DFT results

Formula & Symmetry & Case & Method & Remark & Result \\
\hline
Ca$_2$HfZrSbP$_3$ & Pm & -0.5% biaxial strain in the (001) plane & r²SCAN & - & lowest q = 0 optical phonon frequency ν$_{opt}$ (minus sign if imaginary) 81.52 cm⁻¹ \\
RbY2TlS4 & P-6m2 & - & HSE06 & - & E$_{form}$ -1.88 eV atom⁻¹ \\
Na2MgC2O6 & R-3m & - & HSE06 & - & theoretical energy band gap 5.52 eV \\
TiIrZnAl & F-43m & - & PBEsol & doubtful & total (electronic + ionic) dielectric constant 54.3 \\